DFT results

When an adatom of Ti on free-standing monolayer 1T-ZrSe2 is calculated with r2SCAN+rVV10 (remark: a further charge may be stable), the most stable charge with Fermi level in mid gap is 1 e. When interstitial Mo in zinc-blende GaAs in F-43m (with the pure elements as reservoirs) is calculated with r2SCAN with HSE06 band edges (remark: a lower state may be missing; not checked against measurements), the formation energy with Fermi level in mid gap is 3.67 eV and the most stable charge with Fermi level in mid gap is 1 e. When O_i in a-In-Ga-Zn-O (In:Ga:Zn = 2:1:1) (at a site where it rests at charge 0 as a peroxide ion, with O bonded to In at 2.25 Å, In at 2.38 Å, In at 2.43 Å, and O bonded to In at 2.27 Å, Ga at 2.34 Å, In at 2.47 Å) is calculated with HSE06 (relaxed in HSE06) (remark: a learned potential made the glass; not checked against measurements, and a related check on crystals missed; one site in one model; includes a lasting rearrangement of the glass), the transition level below conduction band (0/-1) is 0.54 eV, the transition level below conduction band (-1/-2) is 1.01 eV, the transition level above valence band (0/-2) is 1.62 eV, the transition level above valence band (0/-1) is 1.85 eV and the transition level above valence band (-1/-2) is 1.38 eV. When SiMe3(NEt2) adsorbed on bare β-Mo2N(001) (adsorbed as the whole molecule, 0.69 per square nanometre) is calculated with rev-vdW-DF2 (remark: the surface is metastable, as it has a lower form), the shortest bond from adsorbate H to surface Mo is 2.12 Å. We ran r2SCAN+rVV10 on AlHMe2 adsorbed on fluorinated α-Al2O3(0001), with 15.3 bridging F per nm² (adsorbed as the whole molecule, 0.73 per square nanometre) and found that its net Bader charge on the adsorbate is 0.04 e and its vacuum level shift on adsorption is 0.16 eV. We ran r2SCAN+rVV10 on one H2 molecule in Si₄₀C₄₄H₆₀ model of a-SiC:H at 42 at% H (remark: not checked against measurements; the glass is a bond-switching model) and found that its solution energy at the lowest site (from the free gas, negative if bound, median over 5 cells) is -0.11 eV and its solution energy at the lowest site with zero-point energy (from the free gas, negative if bound, median over 5 cells) is -0.04 eV. We ran PBE0-D3(BJ) on r2SCAN+rVV10 geometries on the reaction Si-C + H2O → Si-OH + H-C of one molecule with one Si-C bond in amorphous hydrogenated silicon carbonitride (a-SiCN:H) containing 21 at.% hydrogen (Si₄₆N₃₂C₂₆H₂₈ model) (at one 1.92 Å bond picked for a low transition state, with the attacked Si bonded to 1 H, 1 N and 2 C, and the leaving C to 1 H and 3 Si at angles of 97°, 112° and 133° to the bond) (remark: the glass is a bond-switching model; this glass's gap and easiest reactions may be those of defects) and found that its computed gap of the cell at Γ (before the molecule comes) is 4.64 eV, its computed gap of the cell at Γ (with the molecule beside it, before it reacts) is 4.63 eV, its computed gap of the cell at Γ (at the transition state) is 4.15 eV and its computed gap of the cell at Γ (in the product) is 4.45 eV. When gaseous EtOH (name: ethanol) is calculated with binary-encounter-Bethe (BEB) theory on Hartree-Fock orbitals with an ωB97M-V threshold (remark: not checked against measurements), the total electron-impact ionization cross section at 12 eV is 0.122 Å², the total electron-impact ionization cross section at 15 eV is 0.547 Å², the total electron-impact ionization cross section at 20 eV is 1.96 Å², the total electron-impact ionization cross section at 30 eV is 4.37 Å², the total electron-impact ionization cross section at 50 eV is 6.59 Å² and the total electron-impact ionization cross section at 70 eV is 7.22 Å². We ran r2SCAN+rVV10 on Pca2₁ ZrO₂ ((001)-oriented film at -2% biaxial strain, lowest unconstrained polarization-switching path found for 32 formula units) (remark: not checked against measurements; the path passes a structure below both polar states) and found that its switching barrier is 27.7 meV per formula unit. When the removal of one surface atom as GeO(g) on Si₀.₅Ge₀.₅(100)-(2×1) precovered with 1 ML H (one per dimer atom), after adsorptive uptake of 19.6 O/nm² (lateral cell area of 1.23 nm²) is calculated with HSE06//r2SCAN+rVV10 (remark: not checked against measurements; a rebuilt layer, which a real surface needn't reach; an upper bound; one random arrangement of the alloy), the removal energy (at the easiest site found, with any ligands taken from the surface) is 2.37 eV. We ran PBE0-D3(BJ)//ωB97X-D3(BJ) on the process N₂H(g) + e⁻ → NH(g) + N⁺(g) + 2e⁻ (parent molecule: diazenyl radical) (remark: not checked against measurements; the neutral has a lower form) and found that its thermochemical threshold energy at 0 K is 20.73 eV. We ran RPBE//rev-vdW-DF2 on SiN(C(CH₃)(NCH(CH₃)₂))(CH(CH₃)₂)* on Co/Si-terminated CoSi(100) (remark: the same calculation in rev-vdW-DF2 missed its lab check) and found that its formation energy (against CH4(g), NH3(g), SiH4(g) and H2(g)) is 8.22 eV. When gaseous AlH2(NHtBu) (name: (tert-butylamido)dihydridoaluminium) is calculated with CCSD(T)//ωB97X-D3(BJ) (remark: not checked against measurements), the adiabatic ionization energy is 8.45 eV. When ZrO₂ (polar orthorhombic Pca2₁) doped with Cr on 18.8% of the cation sublattice and charge-balanced by vacancies on 4.69% of O sites (zero stress, one Zr₂₆Cr₆O₆₁ special quasirandom structure (SQS)) is calculated with DFT-PBEsol (remark: not checked against measurements), the mean optical permittivity is 5.83. We ran harmonic transition-state theory on rev-vdW-DF2 on N(CH₃)₂ ligand loss from Al(N(CH₃)₂)Cl* to give AlCl* and N(CH₃)₂* on the Al-terminated (110) surface of Al₃Ta (remark: this method missed its lab check on barriers) and found that its log10 of the forward rate constant in s⁻¹ (200 °C) is 1.6, its log10 of the forward rate constant in s⁻¹ (300 °C) is 3.7, its log10 of the forward rate constant in s⁻¹ (400 °C) is 5.1 and its log10 of the backward rate constant in s⁻¹ (300 °C, per site at unit coverages) is 9.2. We ran rev-vdW-DF2 on the band of the bend of OH bonded to Si (mixed with the antisymmetric Si-O stretch of OH bonded to Si; motion of the slab's own bonds; the lower in wavenumber of 2 such; 5 modes per cell) on α-quartz SiO2(0001) with 9.7 geminal silanols per nm² (lateral cell size 1.4 nm²) (remark: not checked against measurements) and found that its infrared intensity (per cell, field normal to the surface) is 180 km/mol. When interstitial H near the interface of amorphous HfO2 on amorphous SiO2 (0.8 Å into the amorphous SiO2 from interface 1, bonded to 1 O at charge +1, bonded to 1 Hf at charge -1) is calculated with TASK (remark: one site in one model; a metastable level in HSE06; the H stays a proton, with its electrons on the stack's own atoms; not converged with the cell's size; the same calculation in HSE06 missed its lab check), the transition level above valence band of amorphous HfO2 (+1/0) is 4.43 eV. We ran HSE06 on r2SCAN+rVV10 geometries on germanium-doped Hf₀.₅Zr₀.₅O₂, antipolar orthorhombic phase (Pbca), dopant concentration 6.25% of cation sites (coherent with the (001) plane of the polar phase at +1% biaxial strain, in its own most stable orientation, one SQS supercell (Hf₁₅Zr₁₅Ge₂O₆₄)) (remark: not checked against measurements) and found that its computed band gap (counting any defect levels) is 4.95 eV. We ran DFT-r2SCAN on an H atom (neighbours Zn at 2.05 Å (which has 3 O); nearest O at 2.64 and 2.89 Å; H at 0.764 Å) at an O vacancy holding two H (charge +1; as H2; the missing O was bonded to 2 Ga and 2 Zn; nearest metals Ga at 1.9 Å, Zn at 2.4 Å, Zn at 3.0 Å, Zn at 3.0 Å and Ga at 3.1 Å) in a-Ga-Zn-O (cation ratio Ga:Zn = 1:1) (remark: not checked against measurements; a learned potential made the glass; this form is never the stable one in HSE06) and found that its isotropic ¹H hyperfine coupling is -10.1 MHz, its principal ¹H hyperfine value (smallest in size) is 3.1 MHz, its principal ¹H hyperfine value (middle in size) is -16.5 MHz and its principal ¹H hyperfine value (largest in size) is -17.1 MHz. We ran ωB97X-D3(BJ) on gaseous TaCl2 (name: tantalum dichloride) (remark: a ground state's spin is unsure) and found that its harmonic wavenumber (mode 1 of 4 in ascending order) is 23 cm-1, its harmonic wavenumber (mode 2 of 4 in ascending order) is 25 cm-1, its harmonic wavenumber (mode 3 of 4 in ascending order) is 382 cm-1 and its harmonic wavenumber (mode 4 of 4 in ascending order) is 398 cm-1. We ran RPBE on r2SCAN geometries on Co migration by the vacancy mechanism in RuAl in Pm-3m (on Al's site, paired with a vacancy of Al) (remark: the same calculation in r2SCAN missed its lab check; an upper bound; the vacancy wasn't relaxed in its final electronic state) and found that its activation energy of diffusion at a fixed vacancy concentration is 2.89 eV. When the gas-phase dissociation TiMeCl → TiCl + CH3 is calculated with r2SCAN-D4//ωB97X-D3(BJ) (remark: not checked against measurements), the bond dissociation energy at 0 K is 2.56 eV. We ran r2SCAN-D4/SMD//B3LYP-D4 on the aqueous cleavage of the Hf-O bond of HfF3-OSi(OH)3 (a cluster model of a silicate of Hf) by water (hydrolysis in pure water, 3 additional explicit water molecules) (remark: this method missed its lab check; includes the metal's uptake of water; the metal may hold too few waters; forms with a further bridge, which can be much lower, were left out) and found that its Gibbs energy of the reactant complex relative to the separated reactants (25 °C) is -90.9 kJ/mol and its Gibbs energy of the product complex relative to the separated reactants (25 °C) is -64.5 kJ/mol. We ran DFT-PBEsol on BN in F4̄3m, no. 216 (tensile loading in the [100] direction, uniaxial stress state) and found that its true tensile stress (at 15% tensile strain) is 102.2 GPa, its true tensile stress (at 17.5% tensile strain) is 116.4 GPa, its true tensile stress (at 20% tensile strain) is 129.4 GPa, its true tensile stress (at 22.5% tensile strain) is 141.1 GPa and its true tensile stress (at 25% tensile strain) is 151.5 GPa. We ran DFT-HSE06 on titanium atom replacing hafnium in a free-standing 1T-HfSe₂ monolayer (remark: such values missed their lab check) and found that its transition level above valence band (+2/0) is -0.52 eV, its transition level below conduction band (+2/0) is 1.88 eV, its transition level relative to the vacuum level (+2/0) is -6.65 eV, its transition level above valence band (0/-1) is 0.94 eV, its transition level below conduction band (0/-1) is 0.42 eV and its transition level relative to the vacuum level (0/-1) is -5.20 eV. When V-doped 2H-WSe₂ (P63/mmc) with 2% of W sites substituted (3.2×10²⁰ cm⁻³) (layered bulk crystal, periodic neutral dopants, pristine r2SCAN+rVV10 cell, no SOC) is calculated with LAK on r2SCAN+rVV10 geometries (remark: not checked against measurements; the sampled k-points may miss some valleys), the Fermi level below the valence band edge is 0.175 eV and the Fermi level below the conduction band edge is 1.339 eV. When gaseous HfH3Cl⁻ (doublet, anion of: chlorotrihydridohafnium) is calculated with ωB97X-D3(BJ), the Hf-H distance (center to ligand) is 1.920 Å, the Hf-Cl distance is 2.439 Å, the smallest Cl-Hf-H angle is 104 degrees, the largest Cl-Hf-H angle is 132 degrees, the smallest H-Hf-H angle is 97 degrees and the largest H-Hf-H angle is 127 degrees. We ran r2SCAN+rVV10 on an antiparallel bilayer of MoSe2 on WSe2 midway between AbA BaB and AbA CbC stacking (registry given from bottom to top, anions as capital letters, strained to the same lattice parameter, out-of-plane external E-field D/ε0, upward taken as positive, nuclei clamped) (remark: not checked against measurements) and found that its energy relative to AbA BaB stacking at -2 V/nm is 23.12 meV per unit cell, its energy relative to AbA BaB stacking at -1 V/nm is 23.11 meV per unit cell, its energy relative to AbA BaB stacking at -0.4 V/nm is 23.10 meV per unit cell, its energy relative to AbA BaB stacking at 0 V/nm is 23.10 meV per unit cell, its energy relative to AbA BaB stacking at 0.4 V/nm is 23.09 meV per unit cell and its energy relative to AbA BaB stacking at 1 V/nm is 23.07 meV per unit cell. We ran r2SCAN+rVV10 on the reaction MoCp2H2 → C10H11Mo* + H* (by C-H scission; MoCp2H2 = bis(cyclopentadienyl)dihydridomolybdenum) on bare Cu(111) (0.88 nm² cell) (remark: not checked against measurements) and found that its reaction energy (from the separated reactants to the adsorbed products) is -1.73 eV. We ran LAK ΔSCF on r2SCAN geometries on an In atom (neighbours O at 2.13, 2.14, 2.15, 2.27 and 2.28 Å; H at 1.90 Å; nearest metal Ga at 3.12 Å; 1.9 Å from the defect) at interstitial H (charge -1; as H on metal; nearest metals In at 1.9 Å, Zn at 1.9 Å, Zn at 2.5 Å, In at 3.2 Å and In at 3.3 Å) in a-InGaZnO₄ model prepared by cooling at 3 K/ps (remark: not checked against measurements; a learned potential made the glass; usually not the lowest form at this charge; includes a lasting rearrangement of the glass; without the cell's charged background, about 0.2 eV higher per unit of positive charge) and found that its core-level In 3d binding-energy shift (relative to its element's mean in the defect-free film) is -0.38 eV. When Hf in place of one Ti atom 4.0 Å below the Al-terminated Al3Ti(110) surface is calculated with rev-vdW-DF2 (remark: run without spin, though it may be magnetic), the height of Hf above the clean surface's top atoms is -3.98 Å, the displacement of Hf from the lattice site is 0.04 Å, the distance from Hf to the nearest Al is 2.76 Å, the Bader charge of Hf is 0.58 e and the largest displacement of a host atom is 0.11 Å. When the dissociation of SiI₃N(C(CH₃)(NCH₃))(CH₃)* into Me-amd* and SiI₃* on Si-terminated CoSi₂(111) (Me-amd: N,N'-dimethylacetamidinate) is calculated with r2SCAN+rVV10//rev-vdW-DF2 (remark: the same calculation in rev-vdW-DF2 missed its lab check; a lower, chelated state may have been missed; only an estimate, as no saddle converged), the activation barrier from the adsorbed reactant is 0.60 eV.